Al5PAsSb3 (R3m) by DFT-PBEsol → V/N 26.0 Å^3/atom
SnSi3C (C2/m), neutral Si vacancy defect (next to 1 C), 30-atom cell, from the pure elements by DFT-HSE06 (remark: doubtful: it includes the strain energy of another functional's geometry) → E_f -1.48 eV
rock-salt ScSe (Fm-3m), (110) surface, 21.0 Å film by DFT-PBEsol → density of states N(E) averaged over approximately E_F ± 0.2 eV 0.626 states/eV per atom
Ca2MnWO6 (P21/c), Nb substituting for W, 1 in 4 by r2SCAN+rVV10 (remark: not the ground state) → calculated largest eigenvalue gap in the neighborhood of the Fermi level 0.401 eV, calculated HOMO-LUMO gap 0.000 eV
PdCuZnAl (F-43m) by DFT-PBEsol → C44 88.25 GPa, Voigt-Reuss-Hill Poisson ratio ν_VRH 0.385
TaMo3 (P4/nmm), (100) surface plane, 9.5 Å film by DFT-HSE06 (remark: doubtful: it includes the strain energy of another functional's geometry) → γ_surf 3.84 J/m²
RbGeFBr2 (P21/m), Ga incorporated on the Ge sublattice, 1 in 6 by MACE-MPA-0 (machine-learned potential) → ΔE_sub 0.10 eV
LaZrTe3 (C2/m), Ti substituting for Zr, 1 in 6 by DFT-r2SCAN → ΔE_sub 0.24 eV